Computed values

formula & symmetry & system & method & remark & result & lab value \\
\hline
hexagonal TiS & #194 & copper-for-titanium substitution, 1 of 18 replaced & DFT (PBEsol) & - & N(E) within ~0.4 eV of E$_F$ 0.595 states/eV per atom & - \\
NiSi2 & Fm-3m & (311) surface, 9.8 Å film & DFT (PBEsol) & - & work function 5.01 eV & NiSi2 (Fm-3m): work function 5.03 eV \\
La2AsTe & P4/mmm & (110) surface, 12.5 Å film & HSE03 & doubtful: it includes the strain energy of another functional's geometry & γ$_{surf}$ 0.44 J/m2 & - \\
tetragonal BaPt$_2$Cd$_4$ & #136 & indium-for-cadmium substitution, 1 of 16 replaced & hybrid DFT (HSE06) & - & N(E) within ~0.4 eV of E$_F$ 0.290 states/eV per atom & - \\